DFT results

HfTa2WO10 [P4mm, no. 99] | GGA-PBEsol | conduction-band effective mass 0.95 mₑ
MgCd2STe2 [C2] | GGA-PBEsol | conduction-band effective mass 0.08 mₑ
Mg3Hg2Se5 [R3m, no. 160] | r²SCAN+rVV10 | conduction-band effective mass 0.10 mₑ
BaPb3F8 [Pm-3m, no. 221] | GGA-PBEsol | conduction-band effective mass 1.03 mₑ
Na2Be2SbAs [P-6m2, no. 187], (1+1) SL | r²SCAN | conduction-band effective mass 0.50 mₑ
Sb2SeSTe [Cc, no. 9] | r²SCAN | conduction-band effective mass 0.36 mₑ
Cd3AlGa2Sb3Te3 [Cm] | GGA-PBEsol (remark: doubtful: the gap is so narrow that the bands may be inverted) | conduction-band effective mass 0.03 mₑ
Li6SbAs [P4/nmm, no. 129], (2+2) SL | r²SCAN | conduction-band effective mass 0.39 mₑ
K3H2Cl [P-3m1, no. 164] | GGA-PBEsol | conduction-band effective mass 0.51 mₑ
Cd2Zn2S3Se [Pm, no. 6] | GGA-PBEsol | conduction-band effective mass 0.13 mₑ
SnGe2SeTe2 [P3m1, no. 156] | r²SCAN+rVV10 | conduction-band effective mass 0.26 mₑ
K2YInO4 [P2/m, no. 10] | GGA-PBEsol | conduction-band effective mass 0.34 mₑ
Rb2NaInCl4 [P2/m] | r²SCAN | conduction-band effective mass 0.70 mₑ
SrCdWMoO8 [I-4, no. 82] | DFT-LDA | conduction-band effective mass 0.91 mₑ
Tl2MnSnS4 [I-42m, no. 121] | r²SCAN | conduction-band effective mass 0.37 mₑ
NaRhS2 [P-3m1] | r²SCAN | conduction-band effective mass 0.40 mₑ
CaPtH4 [Immm, no. 71] | GGA-PBEsol | conduction-band effective mass 0.22 mₑ
CuAl3As2Te2 [P-4m2, no. 115] | optB88-vdW | conduction-band effective mass 0.39 mₑ
Ca3BPO3 [P63/mmc, no. 194] | DFT-LDA (remark: doubtful) | conduction-band effective mass 0.30 mₑ
SnSiO4 [P2/c, no. 13] | r²SCAN | conduction-band effective mass 0.31 mₑ
La2TeH4 [R-3m] | HSE | conduction-band effective mass 0.57 mₑ
Mg3ZnSeTe3 [R3m, no. 160] | r²SCAN+D3(BJ)-ATM | conduction-band effective mass 0.17 mₑ
Li5AgSb2O8 [P-4, no. 81] | GGA-PBEsol | conduction-band effective mass 0.43 mₑ
ScInGaN3 [P3m1, no. 156] | MVS | conduction-band effective mass 0.51 mₑ